Computed values

Compound & Space group & System & Method & Remark & Substitution energy [eV] \\
\hline
Al$_{2}$Ga$_{3}$InN$_{6}$ & Pm, No. 6 & Sc$_{Al}$ (site 2 of 2), on 1 of 4 sublattice sites & PBEsol & - & -0.11 \\
CN$_{2}$Ti$_{3}$ & P$\bar{3}$m1, No. 164 & S$_{N}$, on 1 of 8 sublattice sites & LDA & doubtful: it includes the strain energy of another functional's geometry & 2.85 \\
rock-salt lead selenide & Fm$\bar{3}$m, No. 225 & Bi$_{Pb}$, on 1 of 16 sublattice sites & PET-OMat-S (machine-learned potential) & - & 0.71 \\
GaN$_{6}$Sc$_{3}$Y$_{2}$ & P3m1, No. 156 & Ba$_{Y}$ (site 2 of 2), on 1 of 8 sublattice sites & PET-OMat-S+D3(BJ) (machine-learned potential) & - & 6.26 \\
CdGa2GeN4 & I-4 & Ag substituting for Cd, under +1.5% of biaxial strain in the (001) plane, 1 in 4 & PBEsol & - & 2.08 \\
Ge$_{7}$Si & P3m1, No. 156 & Sb$_{Ge}$ (site 5 of 7), on 1 of 28 sublattice sites & r2SCAN & doubtful: it includes the strain energy of another functional's geometry & 0.85 \\
B1 lithium chloride & - & Se$_{Cl}$, on 1 of 27 sublattice sites & PBE+D3 & doubtful: it includes the strain energy of another functional's geometry & 3.87 \\
CdZnSn2O6 & R3 & Al substituting for Cd, 1 in 4 & LDA & doubtful & -3.10 \\
Au$_{2}$GeSc$_{2}$Sn & P$\bar{4}$m2, No. 115 & Mn$_{Sc}$ (site 2 of 2), on 1 of 8 sublattice sites & r2SCAN & - & 2.19 \\
Co$_{2}$Ta & Fd$\bar{3}$m, No. 227 & Fe$_{Co}$, on 1 of 16 sublattice sites & SevenNet-l3i5 (machine-learned potential) & - & 0.02 \\
BaSrNb2O6 & I4/mmm & N substituting for O, 1 in 18 & PBEsol & - & 2.47 \\
MgZnO2 & C2 & In substituting for Zn (site 3 of 3), 1 in 9 & PBEsol & - & 1.05 \\